Calculated properties

HISS predicts that the O-on-C substitutional center near the interface of SiO2 with the polar basal planes of 4H-SiC (in 4H-SiC, 3.6 Å from interface 2 on the C face (000-1) facing SiO2, bonded to 4 Si) (remark: one site in one model; the same calculation in HSE06 missed its lab check) has a transition level above valence band of 4H-SiC (+2/0) of 1.77 eV.
TASK predicts that a near-interface Si_C defect in Al2O3/4H-SiC(0001) (C-face (000-1) 4H-SiC/Al2O3 interface 2, 0.5 Å into the 4H-SiC, 1O+3Si coordination) (remark: one site in one model; involves a charge that breaks a bond of the interface's own; the same calculation in HSE06 missed its lab check) has a transition level above valence band of 4H-SiC (0/-2) of 0.99 eV.